DFT results

We ran vdW-DF3-opt1 on a Te atom occupying a Ti lattice site (Te_Ti) in 1T-titanium diselenide (P3̄m1) (substituted fraction x = 1/9) and found that its density of states within about 0.4 eV of the Fermi level is 0.350 states/eV per atom.
When the (010) surface of CaMg5Ga2 (Immm) (12.6 Å film) is calculated with BLYP (remark: doubtful), the density of states within about 0.2 eV of the Fermi level is 0.411 states/eV per atom.